r2SCAN gives RbAg<sub>2</sub>VSe<sub>3</sub>S (P1) a magnetic moment of 0.00 μ_B/atom.

r2SCAN predicts that Nb<sub>3</sub>Hg<sub>2</sub>B<sub>4</sub> (P-3m1) has a magnetic moment of 0.00 μ_B/atom.

r2SCAN+rVV10 predicts that TiWTe<sub>4</sub> (Pmn2<sub>1</sub>) (remark: the magnetic order is undecided) has a magnetic moment of 0.00 μ_B/atom.

r2SCAN predicts that BiRhO<sub>3</sub> (Cmcm) has a magnetic moment of 0.00 μ_B/atom.